Calculated properties

Calculations on a neutral Cu interstitial in trigonal copper hafnium phosphide (Cu2HfP2) (P-3m1, No. 164) (cell size N_atoms = 30) with r2SCAN meta-GGA yield a largest shift of a host atom of 0.106 Å.